First-principles data

## Li5NaCl3Br3 (space group #1)
hybrid DFT (HSE06) results
calculated band-gap energy: 6.06 eV